Simulation summary

[LDA] SnSi3C2Ge2 (P3m1): density of states N(E) averaged over approximately EF ± 0.2 eV = 0.199 states/eV per atom
[PBE] TaNb2C3 (Immm), -2% biaxial strain in the (001) plane: density of states N(E) averaged over approximately EF ± 0.2 eV = 0.317 states/eV per atom
[optB88-vdW] HfMoS3Te (P3m1), ε_biax = +1% in the (0001) plane: density of states N(E) averaged over approximately EF ± 0.2 eV = 0.247 states/eV per atom
[GFN1-xTB (tight binding)] Ge (Ia-3): density of states N(E) averaged over approximately EF ± 0.2 eV = 0.168 states/eV per atom
[TPSS] hcp Sc, (10-10)-plane biaxial strain: +2.25%, cell clamped out of plane: density of states N(E) averaged over approximately EF ± 0.2 eV = 2.129 states/eV per atom, mean Fermi speed = 2.149 10⁵ m/s
[PBE] Fe3Co2Ni (P4/mmm): density of states N(E) averaged over approximately EF ± 0.2 eV = 1.079 states/eV per atom, spin polarisation near the Fermi level = -71.46 %, largest single-site spin moment (m_max) = 2.784 μB
[PBEsol] Ba2TiVS6 (P-3m1), -1.5% biaxial strain in the (11-20) plane (remark: doubtful: the k-mesh, or the interpolation on it, may be too coarse): density of states N(E) averaged over approximately EF ± 0.2 eV = 0.285 states/eV per atom
[vdW-DF-cx] MoReSe4 (P-6m2), on the lattice of MoReS4: density of states N(E) averaged over approximately EF ± 0.2 eV = 0.448 states/eV per atom
[PBE] Co2NiSi6 (Immm), at 20 GPa: density of states N(E) averaged over approximately EF ± 0.2 eV = 0.194 states/eV per atom
[PBE+D3(BJ)] In2GaSe2S2 (P3m1), at 8 GPa: density of states N(E) averaged over approximately EF ± 0.2 eV = 0.479 states/eV per atom
[optB88-vdW] TaSnS2Se2 (P3m1), -1.6% biaxial strain in the (0001) plane: density of states N(E) averaged over approximately EF ± 0.2 eV = 0.361 states/eV per atom, mean in-plane stress σ∥ (positive = tensile) = -2.582 GPa
[PBE] Li3La (Pm-3m): density of states N(E) averaged over approximately EF ± 0.2 eV = 1.614 states/eV per atom, mean Fermi speed = 1.274 10⁵ m/s, E − E(Fm-3m) = 83.32 meV atom⁻¹
[PBEsol] InH2F (P4/mmm): density of states N(E) averaged over approximately EF ± 0.2 eV = 0.068 states/eV per atom
[LDA] TaIr3 (Pm-3m), constrained to the HfIr3 lattice: density of states N(E) averaged over approximately EF ± 0.2 eV = 0.371 states/eV per atom, mean Fermi speed = 6.127 10⁵ m/s
[PBE] AgTaP2 (R-3m): density of states N(E) averaged over approximately EF ± 0.2 eV = 0.358 states/eV per atom, mean Fermi speed = 3.811 10⁵ m/s
[PBE] PbSi4Ge5 (Imm2) (remark: doubtful): density of states N(E) averaged over approximately EF ± 0.2 eV = 0.049 states/eV per atom
[LDA (VWN)] ZrTiGe2Si2 (C2), ε_biax = +1% in the (001) plane: density of states N(E) averaged over approximately EF ± 0.2 eV = 0.365 states/eV per atom
[PBE] Ag4In2SnSb (Pmm2), at 3 GPa: density of states N(E) averaged over approximately EF ± 0.2 eV = 0.388 states/eV per atom
[PBEsol] bcc V: density of states N(E) averaged over approximately EF ± 0.2 eV = 1.709 states/eV per atom, mean Fermi speed = 4.091 10⁵ m/s, G_VRH = 35.32 GPa, Hill-averaged Young's modulus = 100.0 GPa, c11 = 291.2 GPa, c12 = 151.6 GPa [experiment: shear modulus = 46.7 GPa (A2), Young's modulus = 131 GPa (bcc, average modulus), C11 = 228 GPa (cubic, single crystal, 293 K), C12 = 120.17 GPa (bcc, single crystal, 300 K)]
[LDA] hexagonal close-packed Al: density of states N(E) averaged over approximately EF ± 0.2 eV = 0.404 states/eV per atom, mean Fermi speed = 15.08 10⁵ m/s
[PW91] HfZrN2 (P4/mmm), -0.8% biaxial strain in the (001) plane: density of states N(E) averaged over approximately EF ± 0.2 eV = 0.317 states/eV per atom, mean Fermi speed = 9.853 10⁵ m/s, strain-induced change in total energy = 3.101 meV atom⁻¹, mean in-plane stress σ∥ (positive = tensile) = -5.078 GPa
[vdW-DF-cx] AgInTe2 (R3m), -0.8% biaxial strain in the (11-20) plane: density of states N(E) averaged over approximately EF ± 0.2 eV = 0.178 states/eV per atom, mean Fermi speed = 3.490 10⁵ m/s, strain-induced change in total energy = 0.390 meV atom⁻¹, mean in-plane stress σ∥ (positive = tensile) = -0.279 GPa
[r2SCAN] FePtNi2 (Pmmm), ε_biax = -0.8% in the (001) plane: density of states N(E) averaged over approximately EF ± 0.2 eV = 0.752 states/eV per atom, mean Fermi speed = 3.470 10⁵ m/s, spin polarisation near the Fermi level = -56.91 %, largest single-site spin moment (m_max) = 3.119 μB
[PBE] Pb2HfRuO6 (P4/mmm), at 5 GPa: density of states N(E) averaged over approximately EF ± 0.2 eV = 0.324 states/eV per atom, spin polarisation near the Fermi level = -9.90 %
[PBE] Ga3N2As (Imm2), shear strain of +4.5% between the [100] and [010] directions: density of states N(E) averaged over approximately EF ± 0.2 eV = 0.047 states/eV per atom, strain-induced change in total energy = 4.153 meV atom⁻¹, tangential stress = 1.971 GPa
[rSCAN] Ti4W2CN (P-3m1): density of states N(E) averaged over approximately EF ± 0.2 eV = 0.814 states/eV per atom
[PBEsol] ThNi2Ge2 (I4/mmm), +1.5% biaxial strain in the (001) plane, other dimensions held: density of states N(E) averaged over approximately EF ± 0.2 eV = 0.565 states/eV per atom, strain-induced change in total energy = 7.686 meV atom⁻¹, mean in-plane stress σ∥ (positive = tensile) = 4.749 GPa
[PBE] Nb3CN2 (P-3m1), ε_biax = +2.4% in the (0001) plane: density of states N(E) averaged over approximately EF ± 0.2 eV = 0.482 states/eV per atom
[PBEsol] AuCu3Sn4 (P2/m), +3% [100] uniaxial strain (remark: doubtful: the k-mesh, or the interpolation on it, may be too coarse): density of states N(E) averaged over approximately EF ± 0.2 eV = 0.335 states/eV per atom
[rVV10] ordered HfS1.5Te0.5 (P3m1): density of states N(E) averaged over approximately EF ± 0.2 eV = 0.402 states/eV per atom
[PBE] CuZrH6 (R-3m): density of states N(E) averaged over approximately EF ± 0.2 eV = 0.160 states/eV per atom
[r2SCAN] NbO2, sheet, +1.6% uniaxial strain along a shortest lattice vector (remark: doubtful: the cells may differ in a second way, such as a distortion that only some of them made, so their differences needn't come from the stated change): density of states N(E) averaged over approximately EF ± 0.2 eV = 0.600 states/eV per atom, strain-induced change in total energy = 0.399 meV atom⁻¹, uniaxial stress (tension positive) = 2.047 N/m